Calculated properties

NaMn(CO₃)₂ (P-1) was studied in r2SCAN+U shifted to the HSE06 gap, where its refractive index at long wavelengths equals 1.81, its electronic permittivity equals 3.28, its refractive index at 589 nm equals 1.88, its birefringence at long wavelengths equals 0.409, its birefringence at 589 nm equals 0.486 and its Abbe number equals 14. Within r2SCAN meta-GGA, CaPdAgSn (F-43m) is found to have a formation energy of -0.50 eV per atom. Nb₄ZnC₃ (P6₃/mmc) was studied in r2SCAN meta-GGA, where its mean interband ε2 from 800 to 2500 nm equals 37. Within r2SCAN meta-GGA, MgNi₂Ga (Fm-3m) is found to have a nearest neighbours (Mg–Ni) of 2.53 Å and a nearest neighbours (Ni–Ga) of 2.53 Å. Within r2SCAN+U+rVV10 shifted to the HSE06 gap, MgNiCo₅O₁₂ (P1) is found to have a calculated onset above band gap of 0.07 eV, an onset of direct absorption at 10 per μm of 2.70 eV, a direct absorption at 589 nm of 0.00 per μm and an efficiency of an ideal solar cell 0.5 μm thick by direct absorption of 12.3 %. Within r2SCAN meta-GGA, Rb₂ZnSi₂O₆ (C222₁) is found to have a mean electron effective mass of 0.44 electron masses. Within r2SCAN meta-GGA, Y3Ru2Ga (P4/mmm) is found to have a states at the Fermi level per eV per atom of its element (Y 4d) of 0.45, a states at the Fermi level per eV per atom of its element (Ru 4d) of 0.41, a states at the Fermi level per eV per atom of its element (Ga 4s) of 0.018 and a states at the Fermi level per eV per atom of its element (Ga 4p) of 0.45. Pd₃PtBi₄ (Cm) was studied in r2SCAN meta-GGA, where its colour CIELAB (L*) equals 84, its colour CIELAB (a*) equals 0.00, its colour CIELAB (b*) equals 2 and its colour CIELAB (C*) equals 2. Cu2Al (I4/mmm) was studied in r2SCAN meta-GGA, where its resistivity times mean free path along worst axis equals 13.1 ×10⁻¹⁶ Ω m². Within r2SCAN+U, Zn₂MnO₄ (P4₃22) is found to have a volume of 10.3 Å³ per atom. BaFe₂Nb₄O₁₄ (P-1) was studied in r2SCAN+U, where its mean electron effective mass equals 26.00 electron masses. CaMgPd6 (P4/mmm) was studied in r2SCAN meta-GGA, where its reflectance (450 nm) equals 52 %, its reflectance (550 nm) equals 55 %, its reflectance (633 nm) equals 54 % and its reflectance (650 nm) equals 54 %. Within r2SCAN meta-GGA, Pd₁₅CuBi₄ (P4/mmm) is found to have a colour CIELAB (L*) of 85, a colour CIELAB (a*) of 0.00, a colour CIELAB (b*) of 2 and a colour CIELAB (C*) of 2. Within r2SCAN+rVV10, LiTl₂ZnCl₅ (Cmc2₁) is found to have a mean Bader basin volume (Li) of 3.8 Å³, a mean Bader basin volume (Tl) of 29.3 Å³, a mean Bader basin volume (Zn) of 12.2 Å³ and a mean Bader basin volume (Cl) of 30.6 Å³. TiTa₅Nb₂ (I4/mmm) was studied in r2SCAN meta-GGA, where its interband ε2 (0.5 eV) equals 73, its interband ε2 (0.75 eV) equals 23, its interband ε2 (1 eV) equals 16, its interband ε2 (1.25 eV) equals 13, its interband ε2 (1.5 eV) equals 10 and its interband ε2 (2 eV) equals 7.7. Cd2PdF8 (C2/m) was studied in r2SCAN meta-GGA, where its mean electron effective mass equals 6.00 electron masses.